{"compound": "hafnium zirconate", "space_group": "P21", "system": "Re_Zr, alloy with an ordered atomic arrangement", "method": "HSE", "nearest-neighbor Re-O distance (charge state 0) [Å]": 1.99, "Re displacement from the ideal lattice site, charge state 0 [Å]": 0.29, "nearest-neighbor Re-O distance (charge state -1) [Å]": 2.02, "Re displacement from the ideal lattice site, charge state -1 [Å]": 0.43, "nearest-neighbor Re-O distance (charge state -2) [Å]": 2.07, "Re displacement from the ideal lattice site, charge state -2 [Å]": 0.55}